DFT results

* InAs (space group F-43m), P on As's site at the intrinsic stacking fault on (111), charge 0, relative to its site in the bulk: r2SCAN (VASP) (remark: not checked against measurements) site energy (0.4 Å from the fault's middle towards the anion face, in hexagonal stacking) 0.000 eV, site energy (3.1 Å from the fault's middle towards the cation face, in hexagonal stacking) 0.001 eV, site energy (4.0 Å from the fault's middle towards the anion face, in cubic stacking) -0.001 eV, site energy (11.1 Å from the fault's middle towards the anion face, in cubic stacking) 0.000 eV
* amorphous In-Ga-Zn oxide (In:Ga:Zn = 3:2:1), O atom (neighbours Ga at 1.92 Å (which has 3 O), In at 2.13 Å (6 O), In at 2.16 Å (5 O); 3.0 Å from the defect) at an O vacancy (charge 0; the missing O was bonded to 3 In and 1 Ga; nearest metals Ga at 1.4 Å, In at 1.8 Å, In at 2.3 Å, In at 2.9 Å and Ga at 3.7 Å): DFT-r2SCAN (remark: not checked against measurements; a learned potential made the glass; the structure isn't a minimum in HSE06; with the core hole its sign may differ) initial-state O 1s binding-energy shift (relative to its element's mean in the defect-free film) 0.05 eV, initial-state O 1s binding-energy shift (relative to the same atom without the defect) -0.37 eV
* NiSi (space group Pnma), free-standing 3.07 nm thick (100) film, 48 atomic layers, both faces Si-terminated and cut 0.87 Å above the next Ni layer, 300 K, current along [001]: PBEsol on rescaled r2SCAN geometries (remark: not checked against measurements) ballistic conductance per width (Fermi level shifted by -0.2 eV) 14.5 G₀/nm, ballistic conductance per width (Fermi level shifted by -0.1 eV) 15.7 G₀/nm, ballistic conductance per width (Fermi level shifted by +0.1 eV) 16.2 G₀/nm, ballistic conductance per width (Fermi level shifted by +0.2 eV) 16.9 G₀/nm
* amorphous phase of In-Ga-Zn-O with 2:1:3 cation stoichiometry, O atom (bonded to 1 In, 1 Ga and 1 Zn; 3.83 Å from the defect) at interstitial H (charge -1; as a hydroxyl; nearest metals Zn at 2.4 Å, Zn at 2.6 Å, In at 2.7 Å, In at 2.7 Å and Zn at 2.8 Å): DFT-r2SCAN (remark: such values missed their lab check; a learned potential made the glass; it may ionize in a larger cell; metals trap two of the electrons, and in HSE06 such forms are almost never as stable as charge +1; includes a lasting rearrangement of the glass) quadrupole coupling C_Q of ¹⁷O 4.47 MHz, field-gradient asymmetry η 0.86
* tungstenite (WS2) (space group P63/mmc, #194), missing S atom adjacent to S-site Cl, 2H polytype, at the measured lattice, charge -1: DFT-r2SCAN Bader charge of W (mean over 2 atoms 1.7 Å from the defect's centre) 1.11 e, Bader charge of W (one atom 1.8 Å from the defect's centre) 1.08 e, Bader charge of S (mean over 4 atoms 3.4 Å from the defect's centre) -0.72 e, Bader charge of S (mean over 8 atoms 3.5 Å from the defect's centre) -0.69 e, Bader charge of W (one atom 3.7 Å from the defect's centre) 1.30 e
* Ce-doped wurtzite Zn0.67Mg0.33O with Ce on 4.17% of cation sites and charge-compensating vacancies on 4.17% of cation sites, stress-free, one quasi-random Zn28Mg16Ce2O48 cell, single domain: r2SCAN+rVV10 (remark: this method missed its lab check) piezoelectric constant d33 24.5 pm/V, piezoelectric constant d31 -9.8 pm/V, piezoelectric constant d15 -9.4 pm/V, piezoelectric constant d33,f of a clamped film (along c) 10.65 pm/V
* rutile TiO2 with 1 Ga for Ti and 1 interstitial H in 8 formula units, lowest arrangement found, stress-free, space group P1, the ideal rutile cell's axes a ≤ b: r2SCAN+rVV10 (remark: not checked against measurements; undoped rutile TiO2 comes out much too soft; includes local shifts around the defects) mean polar displacement of Ti along a 0.043 Å, mean polar displacement of Ti along b 0.009 Å, mean polar displacement of Ti along c 0.051 Å
* gas-phase dissociative ionization e⁻ + RuCp(allyl)(CO) → RuCp(CO)⁺ + allyl + 2 e⁻: r2SCAN-D4//ωB97X-D3(BJ) (remark: not checked against measurements) thermochemical threshold energy at 0 K 10.03 eV